Calculated properties

1. Al(OH)2(H2O)–AsH2 + H3O⁺(aq) (Al–As acid hydrolysis, AlAs cluster model), 3 extra explicit H2O, [etchant] = 1 M, hydrolysis pathway: ωB97M-V/C-PCM//B3LYP-D4 (remark: this method missed its lab check; the metal has fewer neighbors than in many solids, so may react far more easily than its film; the metal may hold too few waters; ωB97M-V's barriers on metals are below measured ones) effective activation Gibbs energy at 25 °C (maximum rise above the lowest preceding minimum, reactants included) 51.0 kJ/mol, base-10 logarithm of the per-bond Eyring rate in s⁻¹ at 25 °C and an etchant concentration of 1 mol L⁻¹ 3.9
2. aqueous cleavage of the Ti-N bond of Ti(NH2)3-NHTi(NH2)3 (a cluster model of a nitrogen-rich nitride of Ti) by HF2⁻, 1 M etchant, 3 extra explicit solvent waters, competing path to the lowest found, bond from metal to incoming group forms first: r²SCAN-D4/SMD//B3LYP-D4 (remark: this method missed its lab check; the metal has fewer neighbors than in many solids, so may react far more easily than its film; the metal may hold too few waters; ωB97M-V's barriers on metals are below measured ones; forms with a further bridge, which can be much lower, were left out) effective activation Gibbs energy at 25 °C (maximum rise above the lowest preceding minimum, reactants included) 44.0 kJ/mol